Cd2Hg2Se5Zn(100) surface (I-4m2), 8.5 Å thick layer; r2SCAN+rVV10 (remark: doubtful: it includes the strain energy of another functional's geometry); specific surface energy: 0.39 J m-2
Au2CaZn5(100) surface (Immm), 9.5 Å thick layer; vdW-DF-C09 (remark: doubtful: it includes the strain energy of another functional's geometry); specific surface energy: 1.42 J m-2
chalcopyrite BeGeN2(110) surface, 7.4 Å thick layer; PET-OMAD-S (machine-learned potential); specific surface energy: 2.22 J m-2
Al4GaPt(110) surface (I41/amd), 4.2 Å thick layer; DFT (LDA) (remark: doubtful: it includes the strain energy of another functional's geometry); specific surface energy: 1.42 J m-2
Pb3Sn2Se2Te3 (C2/m), (110) surface, 8.3 Å film; DFT-HSE06 (remark: doubtful: it includes the strain energy of another functional's geometry); specific surface energy: 0.28 J m-2
B2TiW(110) surface (Amm2), 6.6 Å thick layer; MS-B86bl (remark: doubtful: it includes the strain energy of another functional's geometry); specific surface energy: 3.25 J m-2
CrIr3(001) surface (Pmmn), 9.3 Å thick layer; TM (remark: doubtful: it includes the strain energy of another functional's geometry); specific surface energy: 3.52 J m-2
GeTiZr(001) surface (I4/mmm), 7.4 Å thick layer; DFT-PBEsol; specific surface energy: 1.85 J m-2
SrNiGa3 (I4mm), (100) surface, 8.5 Å film; r2SCAN+rVV10; specific surface energy: 1.17 J m-2
As8IrPd3(0001) surface (R-3), 3.5 Å thick layer; PET-MAD-S 1.6 (machine-learned potential) (remark: doubtful: the cells may differ in a second way, such as a distortion that only some of them made, so their differences needn't come from the stated change); specific surface energy: 0.91 J m-2
Hg3Se2Te(010) surface (Cc), 6.7 Å thick layer; PET-OMAD-S+D3(BJ) (machine-learned potential); specific surface energy: 0.40 J m-2
Sc5PS4 (Immm), (001) surface, 9.1 Å film; DFT-r2SCAN; specific surface energy: 1.21 J m-2
CaRhNiSi2 (I-4m2), (100) surface, 5.9 Å film; DFT-r2SCAN; specific surface energy: 1.56 J m-2
211 MAX phase AlCTa2(10-10) surface, 13.3 Å thick layer; DFT-HSE06 (remark: doubtful: it includes the strain energy of another functional's geometry); specific surface energy: 3.28 J m-2
GaIrRhZn(110) surface (F-43m), 6.3 Å thick layer; SevenNet-l3i5 (machine-learned potential); specific surface energy: 1.64 J m-2
InMgZr2(100) surface (I4/mmm), 10.9 Å thick layer; PET-OMat-S (machine-learned potential); specific surface energy: 1.28 J m-2
HfMn3Ta2(110) surface (P4/mmm), 6.5 Å thick layer; DFT-PBEsol; specific surface energy: 2.91 J m-2
Hf2Sn (I4/mmm), (001) surface, 19.2 Å film; rev-vdW-DF2 (remark: doubtful: it includes the strain energy of another functional's geometry); specific surface energy: 2.75 J m-2
FeCoHfSi2 (I-4m2), (100) surface, 3.8 Å film; DFT-PBEsol; specific surface energy: 2.56 J m-2
BaF6V(11-20) surface (R-3), 7.4 Å thick layer; DFT-PBEsol; specific surface energy: 0.16 J m-2
AuLuSi(11-20) surface (P-6m2), 6.4 Å thick layer; BEEF-vdW (remark: doubtful: it includes the strain energy of another functional's geometry); specific surface energy: 1.26 J m-2
IrLa2(10-10) surface (P-3m1), 3.6 Å thick layer; DFT-PBEsol; specific surface energy: 1.06 J m-2
Al8Ir2Rh(001) surface (Immm), 11.4 Å thick layer; DFT-HSE06 (remark: doubtful: it includes the strain energy of another functional's geometry); specific surface energy: 1.85 J m-2
Ga2Al2BAs5 (R3m), (11-20) surface, 7.8 Å film; DFT-PBEsol; specific surface energy: 0.62 J m-2
MoNiSi(100) surface (Pnma), 8.9 Å thick layer; DFT-HSE06 (remark: doubtful: it includes the strain energy of another functional's geometry); specific surface energy: 3.06 J m-2
HgS2Te3Zn4(010) surface (Cm), 6.2 Å thick layer; DFT (LDA) (remark: doubtful: it includes the strain energy of another functional's geometry); specific surface energy: 0.49 J m-2
MAX-phase GaNTi2(10-10) surface, 7.7 Å thick layer; PET-OMat-S (machine-learned potential); specific surface energy: 2.25 J m-2
Ba2Rh2Zn(11-20) surface (R-3m), 8.9 Å thick layer; DFT (LDA) (remark: doubtful: it includes the strain energy of another functional's geometry); specific surface energy: 0.98 J m-2
La4Zn2In (R-3m), (10-11) surface, 8.9 Å film; WC (remark: doubtful: it includes the strain energy of another functional's geometry); specific surface energy: 1.05 J m-2
Bi2PdY(101) surface (P4/nmm), 8.2 Å thick layer; DFT-PBEsol; specific surface energy: 0.82 J m-2
GePt2Sn(100) surface (Pmmn), 11.9 Å thick layer; DFT-PBEsol; specific surface energy: 1.16 J m-2
GeHf(100) surface (Cmcm), 9.3 Å thick layer; DFT-r2SCAN; specific surface energy: 2.09 J m-2